Simulation summary

DFT-PBE gives Ni1 Pd4 Si8 Ti3 (No. 6) (-1.5% uniaxial strain parallel to [100]) a density of states within about 0.4 eV of the Fermi level of 0.434 states/eV per atom, an energy relative to the unstrained cell of 1.552 meV/atom and a uniaxial stress, positive in tension of -2.227 GPa.

rSCAN predicts that N1 Nb1 (No. 225) has a density of states within about 0.2 eV of the Fermi level of 0.447 states/eV per atom.

rVV10 gives Mo1 S4 Ta1 (No. 187) a lowest optical phonon at the zone centre (negative if imaginary) of 22.84 cm⁻¹.

rev-vdW-DF2 predicts that hcp Pd (No. 194) (biaxial ε<sub>∥</sub> = -2%, (10-10) plane) (remark: doubtful) has a mean Fermi velocity of 2.389 10⁵ m/s.